{"compound": "ordered Al₀.₅Ga₀.₅P", "space_group": "P-4m2", "method": "PET-MAD-S 1.6 (machine-learned potential)", "highest Γ-point phonon frequency of the simulation cell [1/cm]": 429.1, "ΔH_mix relative to AlP (F-43m) and GaP (F-43m) [meV per atom]": 1.361}
{"compound": "CdSn2Te3", "space_group": "P-3m1", "system": "neutral Cd interstitial, 24-atom cell", "method": "PBEsol", "average DOS within approximately ±0.4 eV of the Fermi level [states/eV per atom]": 0.233}
{"compound": "CoPtNi", "space_group": "P2/m", "method": "EAM (force field)", "remark": "without LO-TO splitting", "highest-frequency Γ mode without LO–TO splitting [1/cm]": 279}
{"compound": "HfNbC₂ (hafnium niobium carbide)", "space_group": "R-3m", "system": "(10-10)-oriented surface, 4.6 Å thin film", "method": "PBE", "WF [eV]": 4.17}
{"compound": "CdMnS₂ (cadmium manganese sulfide)", "space_group": "Pmn2₁", "system": "(100)-oriented surface, 8.2 Å thin film", "method": "PBE", "IP [eV]": 5.00}
{"compound": "Sr3AsBr3", "space_group": "Pm-3m", "system": "neutral Br-on-As antisite, 28-atom cell, from the pure elements", "method": "r2SCAN", "ΔE_f [eV]": 1.40}
{"compound": "MoGeSi", "space_group": "I4mm", "method": "PBEsol", "average DOS within approximately ±0.4 eV of the Fermi level [states/eV per atom]": 0.181}
{"compound": "Zr2SSe3", "space_group": "Cm", "system": "sheet, 1 layer", "method": "PBE0@PBE", "IP [eV]": 6.57}
{"compound": "intermetallic ZrLi", "space_group": "P4/nmm", "method": "LDA", "average DOS within approximately ±0.2 eV of the Fermi level [states/eV per atom]": 0.889, "Fermi velocity averaged over the Fermi surface [10⁵ m/s]": 2.550}
{"compound": "PtNiSi₂ (platinum nickel silicide)", "space_group": "Pmn2₁", "system": "(100)-oriented surface, 7.0 Å thin film", "method": "PBE", "surface energy σ [J m-2]": 1.57}
{"compound": "LaYAl₂O₆ (lanthanum yttrium aluminum oxide)", "space_group": "Imm2", "system": "Al-site Cd (Cd_Al), 1 in every 8 substituted", "method": "LDA", "M_tot per cell [Bohr magnetons]": 1, "highest spin magnetic moment among all atomic sites [Bohr magnetons]": 0.124}
{"compound": "ordered Si₀.₅Ge₀.₂₅Sn₀.₂₅", "space_group": "P3m1", "method": "PBEsol", "average DOS within approximately ±0.4 eV of the Fermi level [states/eV per atom]": 0.137}